Calculated properties

Calculations on Ge3Si3C2 in R3m with GFN1-xTB (tight binding) yield a density of states within about 0.4 eV of the Fermi level of 0.181 states/eV per atom. With PBE+D3(BJ), we obtain for TiSnS3Se in P3m1 a lattice constant a of 3.556 Å and a lattice constant c of 11.55 Å. With GGA-PBEsol, we obtain for the (11-20) surface of TaInSe2 (tantalum indium selenide) in P-6m2 (10.2 Å thick film) a mean distance to the nearest neighbour of 2.640 Å, a distance between the film's outermost nuclei of 8.760 Å and a shortest distance between two atoms of 2.448 Å. With r²SCAN, we obtain for a freestanding sheet of Nb3S3TeSe2 (remark: doubtful: the cell and its end members may not have kept one structure) an energy of mixing from NbSSe and NbSTe as such sheets of -1.850 meV/atom. Calculations on intermetallic W3Mo(010) surface in Cmmm (4.4 Å thick film) with GGA-PBE (remark: doubtful: it includes the strain energy of another functional's geometry) yield a surface energy of 3.09 J/m². Calculations on neutral antisite tantalum on the niobium sublattice (site 1 of 4) in HfTaNb4N6 (hafnium tantalum niobium nitride) in Pm (supercell of 24 atoms) with GGA-PBE yield a density of states within about 0.4 eV of the Fermi level of 0.285 states/eV per atom. Calculations on intermetallic Au3In(100) surface in Pmmn (7.1 Å thick film) with GGA-PBE yield a density of states within about 0.2 eV of the Fermi level of 0.435 states/eV per atom. With PET-OMat-S (machine-learned potential), we obtain for a neutral arsenic vacancy (next to 1 Al and 3 Ga) in Ga5AlP2As4 in R3 (24-atom supercell, elemental reference states) a defect formation energy of 2.97 eV. Calculations on a freestanding sheet of Hf4Se3S5 in Cm (2-layer slab) with HSE06@PBE yield a calculated smallest direct gap of 1.487 eV. With PBE+D3(BJ), we obtain for HfSnS2Te2 in P3m1 (-0.5% biaxial strain in the (0001) plane) a density of states within about 0.4 eV of the Fermi level of 0.307 states/eV per atom. Calculations on a freestanding sheet of Bi2Te2S in R3m (1-layer slab) with PBE+D3(BJ) (remark: doubtful) yield an ionization potential of 5.27 eV. With MACE-MPA-0 (machine-learned potential), we obtain for a tungsten-on-chromium substitution in TiCrC2 (titanium chromium carbide) in R-3m (1 out of 7) a substitution energy of -0.08 eV. With r²SCAN, we obtain for a neutral Zr vacancy (site 3 of 3) in Zr4CN3 in P4/mmm (under +2.4% of biaxial strain in the (001) plane, 32-atom cell) a density of states within about 0.4 eV of the Fermi level of 0.254 states/eV per atom. Calculations on ZrTa5C6 (zirconium tantalum carbide) in P-3m1 with r²SCAN yield a density of states within about 0.4 eV of the Fermi level of 0.287 states/eV per atom. With PET-OMAD-S (machine-learned potential), we obtain for CsSbF6(11-20) surface in R-3 (8.2 Å thick film) a surface energy of 0.06 J/m². With GGA-PBE, we obtain for Li2HCl(11-20) surface in R-3m (5.0 Å thick film) a calculated band gap of 3.43 eV.